DFT results

SnZrBa₂O₆ (#225) / PBEsol / static dielectric constant: 28.4